First-principles data

crystal  space group  system  theory  remark  result
diamond cubic Si  Fd-3m  Bi on Si's site next to Pt on Si's site, charge 0, spin 1/2, about Cs symmetry, nucleus: Pt with 3 Si at 2.31 to 2.33 Å and 1 Bi at 2.65 Å, part of the defect and with the most spin  HSE06 hybrid DFT  the ground state is unsure  net spin on the atom (in its Voronoi cell) 0.260 electrons; net s spin on the atom (in its PAW sphere) 0.019 electrons; net p spin on the atom (in its PAW sphere) 0.011 electrons; net d spin on the atom (in its PAW sphere) 0.138 electrons
3C-SiC  F-43m  Fe on Si's site, 3C polytype, charge +1, spin 1/2, about D2d symmetry, nucleus: Si with 4 C at 1.88 to 1.92 Å, 3.09 Å from the atom with the most spin, mean of 4 alike  DD-PBE0 on HSE06 geometries  the ground state is unsure; may be spin-contaminated  net spin on the atom (in its Voronoi cell) 0.011 electrons
zircon (ZrSiO4)  -  (N_O + P_Si) complex, charge +1, spin 1/2, about Cs symmetry, nucleus: Si with 4 O at 1.62 to 1.63 Å, 3.55 Å from the atom with the most spin, mean of 2 alike  HSE06 hybrid DFT  -  net spin on the atom (in its Voronoi cell) 0.000 electrons
sapphire (aluminum(III) oxide)  -  Mo_Al defect, charge 0, spin 3/2, about C3 symmetry, nucleus: Mo with 6 O at 2.03 to 2.08 Å, part of the defect and with the most spin  DD-PBE0 on HSE06 geometries  -  net spin on the atom (in its Voronoi cell) 2.398 electrons
monoclinic hafnium(IV) oxide  -  (Ba_Hf + V_O) complex, charge -3, spin 1/2, on the O site with 3 Hf at a mean 2.08 Å, about C1 symmetry, nucleus: Hf with 6 O at 2.15 to 2.41 Å, with the most spin  PBEsol on HSE06 geometries  -  net spin on the atom (in its Voronoi cell) 0.333 electrons
zinc-blende InP  F-43m  Pt on In's site, charge +1, spin 1, about Cs symmetry, nucleus: Pt with 4 P at 2.32 to 2.36 Å, part of the defect and with the most spin  PBEsol on HSE06 geometries  the ground state is unsure  net spin on the atom (in its Voronoi cell) 0.483 electrons
m-zirconium(IV) oxide  -  (Ca_Zr + Ta_Zr) complex, charge 0, spin 1/2, about C1 symmetry, nucleus: Ta with 7 O at 1.85 to 2.27 Å, part of the defect, 4.4 Å from the atom with the most spin  DD-PBE0 on HSE06 geometries  this charge is never the stable one  net spin on the atom (in its Voronoi cell) 0.000 electrons
bixbyite diindium trioxide  -  (Mo_In + F_i) complex, charge 0, spin 1, on the In site with 6 O at a mean 2.19 Å, about C1 symmetry, nucleus: Mo with 6 O at 1.96 to 2.17 Å and 1 F at 2.07 Å, part of the defect and with the most spin  r2SCAN on HSE06 geometries  -  net spin on the atom (in its Voronoi cell) 1.612 electrons